Computed values

α-zirconium
functional: PBEsol
phonon-limited basal-plane resistivity at 300 K: 53.95 μΩ cm
c-axis electron-phonon resistivity at 300 K: 43.94 μΩ cm
λ: 0.732
electron mean free path at 300 K: 3.067 nm
measured: resistivity 40 μΩ cm (hcp, 293 K), resistivity 41.7 μΩ cm (273 K), electron–phonon coupling constant 0.41 (empirical value)

trigonal GaSrSiH [P3m1, No. 156], ε_biax = +3.6% in the (0001) plane
functional: PBEsol
Hill shear modulus: 39.99 GPa
Hill Young's modulus E_H: 91.41 GPa
single-crystal elastic constant C11: 119.5 GPa
single-crystal elastic constant C12: 18.49 GPa
single-crystal elastic constant C13: 19.22 GPa
single-crystal elastic constant C33: 55.02 GPa

delafossite copper gallium oxide, ε_biax = +1.2% in the (0001) plane
functional: PBEsol
remark: doubtful
c-axis lattice thermal conductivity at 300 K: 36.86 W/m·K
average κ_L at 300 K (isotopically pure): 24.57 W/m·K

rhombohedral GaScN2 [R-3m, No. 166], ε_biax = -1% in the (0001) plane
functional: PET-OMAD-S (machine-learned potential)
ΔE vs. the undeformed cell: 3.377 meV/atom
mean in-plane stress (negative in compression): -5.314 GPa

cubic BeTe (beryllium telluride) [F-43m, No. 216], ε_biax = +0.8% in the (001) plane
functional: PBEsol+D3
computed band-gap energy: 1.69 eV
measured: unstrained BeTe (zinc blende, F-43m): band gap 2.8 eV (300 K, indirect, optical reflection)

tetragonal BAlP2 [P-4m2, No. 115]
functional: PET-OMAD-S (machine-learned potential)
V/N: 15.6 Å³ per atom

rhombohedral LiO3Br [R3m, No. 160]
functional: PBE+D3(BJ)
remark: doubtful: it includes the strain energy of another functional's geometry
E_f: -0.60 eV atom⁻¹
measured: LiO3Br (phase not stated): formation enthalpy -356.4 kJ/mol (single crystal, 298 K)

trigonal AlGa2P2Sb [P3m1, No. 156]
functional: LDA
V/N: 22.2 Å³ per atom